Calculated properties

SnAlAsSe in P4/mmm by DFT-PBE -> c13 21.13 GPa, c33 145.8 GPa, c44 25.73 GPa, isotropic Poisson ratio (VRH) 0.254, longitudinal wave velocity of the polycrystalline aggregate 4.523 km s⁻¹, transverse acoustic velocity v_T in polycrystalline form 2.596 km s⁻¹
hexagonal tungsten mononitride in No. 187, lattice parameters set to TaN values by DFT-PBE -> c13 202.2 GPa, c33 599.5 GPa, c44 74.99 GPa, isotropic Poisson ratio (VRH) 0.311, longitudinal wave velocity of the polycrystalline aggregate 5.571 km s⁻¹, transverse acoustic velocity v_T in polycrystalline form 2.914 km s⁻¹